First-principles data

## CaLa2As2Te (P3m1)
r2SCAN+rVV10 results
formation energy from the elements: -1.82 eV per atom

## O₁₂Al₁₂F₄₈ (P-1)
r2SCAN+rVV10 results
formation energy from the elements: -2.63 eV per atom

## AlScO₃ (P6₃/mmc)
r2SCAN+U results
formation energy from the elements: -3.65 eV per atom

## Ga2SiTe5 (Pmmn)
r2SCAN+rVV10 results
formation energy from the elements: -0.24 eV per atom

## TaHf₇Mg₃Na₃N₁₄ (R3)
r2SCAN meta-GGA results
formation energy from the elements: -1.55 eV per atom

## ScFeSe₃ (Ibam)
r2SCAN+rVV10 results
formation energy from the elements: -1.12 eV per atom

## ScCuO (R3)
r2SCAN meta-GGA results
formation energy from the elements: -2.14 eV per atom

## VOF (P-1)
r2SCAN+U results
formation energy from the elements: -2.79 eV per atom

## MoNbZrN₅ (P-1), no spin
r2SCAN meta-GGA results
formation energy from the elements: -0.93 eV per atom

## FeNa₃N₂ (Ia-3)
r2SCAN meta-GGA results
formation energy from the elements: 0.03 eV per atom

## CuTiSr (Cmcm)
r2SCAN meta-GGA results
formation energy from the elements: 0.05 eV per atom

## RuBiO₅ (P-1)
r2SCAN+rVV10 results
formation energy from the elements: -1.01 eV per atom

## Mo₂YN₅ (P2₁/c)
r2SCAN meta-GGA results
formation energy from the elements: -0.69 eV per atom

## Ir₄Ge₃ (Pnma)
r2SCAN meta-GGA results
formation energy from the elements: -0.06 eV per atom

## TeSeO₄ (Pmc2₁)
r2SCAN+rVV10 results
formation energy from the elements: -0.93 eV per atom

## ReSi18(NH)9(NH2)N20 (P1)
r2SCAN meta-GGA results
formation energy from the elements: -0.94 eV per atom